Simulation summary

We ran revTPSS on cubic perovskite SrNbO$_3$ (Pm$\bar{3}$m) (-1% [001] uniaxial strain) (remark: doubtful) and found that its density of states within about 0.2 eV of the Fermi energy is 0.233 states/eV per atom.
We ran PBEsol on CuAl2B6 (C2/m) (-3.6% biaxial strain in the (001) plane, other dimensions held) and found that its density of states within about 0.2 eV of the Fermi energy is 0.169 states/eV per atom and its avg. in-plane stress (+ = tension) is -20.30 GPa.